isolated C atom adsorbed on a bare, distorted cubic TaN(100) slab by rev-vdW-DF2 (remark: a soft, vacancy-free slab, unlike the real crystal) -> shortest interatomic distance to Ta at the top of the lowest hopping barrier 2.02 Å, height h at the TS of the most favorable hop, above the top atom of the clean surface 1.04 Å, net atomic charge from Bader analysis at the saddle of the easiest hop -0.92 e, magnitude of the adatom's Hirshfeld spin moment at the transition state of the lowest-barrier hop 0.00 μB
HCl-exposed β-Si₃N₄(10-10) with 4.5 NH₂/nm² and 4.5 NH/nm², after 0.8 HCl/nm² had adsorbed, reaction HCl(g) → HCl(surface, split or whole), 1.32 nm² cell by rev-vdW-DF2//r2SCAN+rVV10 (remark: not checked against measurements) -> average reaction energy from zero to this coverage -1.47 eV
amorphous SiO₂ with a monoclinic HfO₂(001) overlayer, Hf atom (bonded to 6 O at 2.05 to 2.39 Å; 2.0 Å from the defect's centre; 6.3 Å into the monoclinic HfO2 from the other interface) at an O vacancy (charge 0; 5.9 Å into the monoclinic HfO2 from the interface) in a stack by HSE06 (remark: one small model of the interface) -> q_IAO(Hf) in the ground state 1.31 e
amorphous In-Ga-O with In:Ga = 2:1, O atom (bonded to 4 In; to 4 In and 1 Ga without the defect; 2.60 Å from the defect) at an O vacancy with one H 4.1 Å away (charge -1; as H on metal; the missing O was bonded to 1 In and 2 Ga; the metals nearest to the vacant site are In at 1.6 Å, In at 1.6 Å, In at 2.9 Å, In at 3.2 Å and Ga at 3.5 Å) by r2SCAN (remark: not checked against measurements; a learned potential made the glass; metals trap two of the electrons, and in HSE06 such forms are almost never as stable as charge +1; without the cell's charged background, about 0.2 eV higher per unit of positive charge; with the core hole its sign may differ) -> initial-state oxygen 1s core-electron binding energy minus its mean value in the film without defects -0.64 eV, ΔEB(O 1s, initial state) with respect to the same site in the defect-free cell -0.22 eV